Simulation summary

1. Pb4SSe2Te, sheet: DFT-PBE lattice constant a 4.421 Å, lattice constant b 8.964 Å, mean distance to the nearest neighbour 2.826 Å, height between the outermost atoms 3.167 Å, mean distance from Pb to its 5 nearest neighbours 3.093 Å
2. In4GaB3Al2Sb10 (C2): DFT (LDA) (remark: doubtful: the gap is so narrow that the bands may be crossed or inverted) calculated band gap 0.0 eV
3. TaPO5 (C2/c): r²SCANh calculated band gap 5.0 eV
4. NbNi2Al (Fm-3m): DFT (LDA) density of states within about 0.2 eV of the Fermi level 0.643 states/eV per atom, mean Fermi velocity 3.194 10⁵ m/s